We ran DFT (LDA) on TiB (space group Cmcm) and found that its N(E) within ~0.4 eV of E_F is 0.581 states/eV per atom.